With r2SCAN on r2SCAN+rVV10 geometries, we obtain for a C atom (bonded to H, 2 C and Zr; one of 5 alike) of intact adsorbed ZrCp(NMe2)3 on bare C54-phase TiSi2(001) (at a coverage of 0.64/nm²) (remark: the thin slab distorts; the surface is metastable, as it has a lower form; at best metastable, as a reacted form is lower; a charge-transfer final state, so the main line may lie higher) an atoms-in-molecules (AIM) charge on C with the core vacancy present and its charge counted of -1.30 e and a change in adsorbate Bader electron population from the ground state to the core-hole state (overestimates electron transfer) of 0.78.

With TASK on r2SCAN+rVV10 geometries, we obtain for 2H-MoTe2 (P63/mmc) with Sb on 6.25% of the Te sites (1.6×10²¹ cm⁻³) (bulk layered crystal, periodic array of neutral dopants, at the undoped r2SCAN+rVV10 lattice, no spin-orbit coupling) (remark: not checked against measurements) a Fermi level position below the VBM in a rigid-band model of the undoped host with the same number of holes of 0.224 eV and a Fermi-level density of states N(E_F) for the same number of holes in rigid host bands of 1.6e+22 per eV per cm³.

With RPBE-D3//r2SCAN+rVV10, we obtain for MgCp2 adsorbed on bare monoclinic HfO2(001) (intact molecule, surface coverage 0.95 nm^-2) (remark: not checked against measurements; partly dissociated, with a bond stretched by over 18%; the surface is metastable, as it has a lower form; a bond of the surface opens) an adsorption energy E_ads (negative = exothermic) of -2.28 eV.

Calculations on an ordered monolayer of the carboxylic acid C12H25NO2 (R-COOH → RCOO* + ½ H2, R = 11-aminoundecyl) on pristine Mo(110) (4.09 molecules/nm², 2 per cell) with rev-vdW-DF2 (remark: this kind of calculation missed its lab check; such changes were mostly too negative; a carboxylate has bent over, and binds through its carbon too) yield a ΔWF upon coating of -1.79 eV.

Calculations on a near-interface V_Mo in a-HfO2/1L MoS2 (3.1 Å into monolayer MoS2 from interface 2, site bonded to 6 S) with TASK (remark: one site in one model; a metastable level in HSE06; the carrier is trapped on other atoms nearby; the same calculation in HSE06 missed its lab check) yield a trap level E_t(0/-1) measured from E_V of the MoS2 monolayer of 0.85 eV.

With rev-vdW-DF2 on r2SCAN+rVV10 geometries, we obtain for one N2 molecule in silicon-rich hydrogenated amorphous silicon nitride (SiN:H) with 13% H (modelled as Si52N56H16) (at one cell's lowest site, centred 2.24 Å from the nearest atom of the undisturbed glass, closest contact N to H 2.14 Å) (remark: not checked against measurements; the glass is a bond-switching model; for the intact gas, which may also react with the glass) an incorporation energy E_inc (free-gas reference, negative means bound) of 0.17 eV.

With DFT-r2SCAN, we obtain for a recoiling B atom in BN (hexagonal BN structure, bonded to 3 N, 192-atom cell at 0 K, at r2SCAN+rVV10's lattice, kicked along [-1 0.31 0.69 0.57], 47° from pointing at a bonded neighbour, on a line that passes 0.8 Å from the N atom 4.0 Å ahead, one trajectory after a recoil of 42.8 eV) (remark: not checked against measurements; run without spin, though a magnetic state lies lower) a stored energy E_stored of the displacement damage after structural relaxation of 18.34 eV.

With rev-vdW-DF2, we obtain for the surface reaction CoH(PF3)4(ads) → Co(PF3)4(ads) + H(ads) on Co/Si-terminated CoSi(100) initially covered with N(CH3)2 at 2.6 per nm² (A = 1.56 nm²) (remark: this method missed its lab check on clean surfaces' barriers; it may split as it lands) an energy barrier for the surface reaction from the adsorbed initial state of 0.38 eV.